Mg3ZnHg2S4Se2 (P1) / DFT (PBEsol) / ρ$_{calc}$ 4.774 g/cm³ / average nearest-neighbor distance 2.431 angstrom / lattice parameter along the a axis 6.645 angstrom / b 7.055 angstrom / unit-cell parameter c 7.066 angstrom / average nearest-neighbor distance at the 4-coordinate Hg site 2.609 angstrom
Nb6GaSn (Pm-3) / r2SCAN meta-GGA / ρ$_{calc}$ 8.648 g/cm³ / average nearest-neighbor distance 2.637 angstrom / lattice parameter along the a axis 5.232 angstrom / average nearest-neighbor distance at the 12-coordinate Sn site 2.942 angstrom
BeHgZn2Te2Se2 (P1) / HSE06 hybrid DFT / ρ$_{calc}$ 6.116 g/cm³ / average nearest-neighbor distance 2.423 angstrom / lattice parameter along the a axis 5.882 angstrom / b 5.900 angstrom / unit-cell parameter c 7.179 angstrom / average nearest-neighbor distance at the 4-coordinate Be site 2.366 angstrom
CrCo$_{5}$ (Amm2, orthorhombic) / DFT (PBEsol) (remark: doubtful) / ρ$_{calc}$ 9.371 g/cm³ / average nearest-neighbor distance 2.415 angstrom / lattice parameter along the a axis 3.921 angstrom / b 2.456 angstrom / unit-cell parameter c 12.76 angstrom / d$_{min}$(Co–any atom) 2.410 angstrom
Al$_{2}$S$_{3}$ (Imm2, orthorhombic) / HSE06 hybrid DFT / ρ$_{calc}$ 2.265 g/cm³ / average nearest-neighbor distance 2.221 angstrom / lattice parameter along the a axis 3.664 angstrom / b 11.15 angstrom / unit-cell parameter c 5.388 angstrom / average first-shell bond length around the S site 2.264 angstrom [experiment: Al2S3 (wurtzite): density 2550 kg/m³]
Ti$_{3}$Te$_{4}$ (R$\bar{3}$, rhombohedral) / DFT (PBEsol) / ρ$_{calc}$ 5.745 g/cm³ / average nearest-neighbor distance 2.696 angstrom / lattice parameter along the a axis 10.45 angstrom / unit-cell parameter c 11.99 angstrom / average nearest-neighbor distance at the 9-coordinate Ti site 2.897 angstrom
B$_{5}$Al$_{3}$N$_{4}$As$_{4}$ (R3m, rhombohedral) / r2SCAN meta-GGA / ρ$_{calc}$ 4.237 g/cm³ / average nearest-neighbor distance 1.844 angstrom / lattice parameter along the a axis 2.904 angstrom / unit-cell parameter c 78.97 angstrom / average nearest-neighbor distance at the 4-coordinate B site 1.802 angstrom
Nb$_{8}$AlCr$_{3}$Mo$_{4}$ (Pm$\bar{3}$m, cubic) / r2SCAN meta-GGA / ρ$_{calc}$ 8.489 g/cm³ / average nearest-neighbor distance 2.726 angstrom / lattice parameter along the a axis 6.352 angstrom / average nearest-neighbor distance at the 8-coordinate Cr site 2.735 angstrom
GeS (Amm2, orthorhombic) / r²SCAN+rVV10 / ρ$_{calc}$ 4.094 g/cm³ / average nearest-neighbor distance 2.396 angstrom / lattice parameter along the a axis 3.581 angstrom / b 8.815 angstrom / unit-cell parameter c 8.072 angstrom / average first-shell bond length around the Ge site 2.479 angstrom [experiment: GeS (amorphous): density 3.31 g/cm³ (red-brown form, specific gravity)]
Mo$_{3}$TiSe$_{4}$Te$_{4}$ (Pm, monoclinic) / r²SCAN+rVV10 / ρ$_{calc}$ 6.750 g/cm³ / average nearest-neighbor distance 2.593 angstrom / lattice parameter along the a axis 6.027 angstrom / b 3.423 angstrom / unit-cell parameter c 13.87 angstrom / conventional-cell β 91.99 degrees
NbAlF$_{3}$ (Pm$\bar{3}$m, cubic) / r2SCAN meta-GGA / ρ$_{calc}$ 3.795 g/cm³ / average nearest-neighbor distance 2.307 angstrom / lattice parameter along the a axis 4.262 angstrom / average nearest-neighbor distance at the 12-coordinate Al site 3.013 angstrom
Pd$_{6}$S (R$\bar{3}$m, rhombohedral) / r2SCAN meta-GGA / ρ$_{calc}$ 10.62 g/cm³ / average nearest-neighbor distance 2.569 angstrom / lattice parameter along the a axis 4.407 angstrom / unit-cell parameter c 18.71 angstrom / average nearest-neighbor distance at the 8-coordinate S site 2.636 angstrom
FeCo4Sn5 (P4/mmm) / r2SCAN meta-GGA (remark: doubtful: two programs disagree under PBEsol) / ρ$_{calc}$ 9.561 g/cm³
W$_{2}$IrRh$_{3}$Al$_{2}$ (Cmmm, orthorhombic) / r2SCAN meta-GGA / ρ$_{calc}$ 13.73 g/cm³ / average nearest-neighbor distance 2.603 angstrom / lattice parameter along the a axis 5.660 angstrom / b 13.97 angstrom / unit-cell parameter c 5.645 angstrom
In3GaN2Sb2 (Pm) / DFT (PBEsol) / ρ$_{calc}$ 6.808 g/cm³ / average nearest-neighbor distance 2.241 angstrom / lattice parameter along the a axis 5.709 angstrom / b 3.255 angstrom / unit-cell parameter c 9.202 angstrom / conventional-cell β 102.0 degrees
Fe$_{2}$AlGe (Fmm2, orthorhombic) / DFT (PBEsol) / ρ$_{calc}$ 7.701 g/cm³ / average nearest-neighbor distance 2.426 angstrom / lattice parameter along the a axis 5.675 angstrom / b 11.35 angstrom / unit-cell parameter c 11.32 angstrom